First-principles data

1. CN5Nb2Ti4(100) slab [C2/m, No. 12], 4.5 Å thick: DFT-HSE06 (remark: doubtful: it includes the strain energy of another functional's geometry) surface energy 2.76 J/m²
2. Ge2NbRu3(101) slab [P4/mmm, No. 123], 11.4 Å thick: mBEEF (remark: doubtful: it includes the strain energy of another functional's geometry) surface energy 2.06 J/m²
3. Ag2In3(100) slab [P4/mbm, No. 127], 11.2 Å thick: DFT (LDA) (remark: doubtful: it includes the strain energy of another functional's geometry) surface energy 0.68 J/m²
4. C2HfS2Sc3(11-20) slab [P3m1, No. 156], 5.1 Å thick: HISS (remark: doubtful: it includes the strain energy of another functional's geometry) surface energy 2.20 J/m²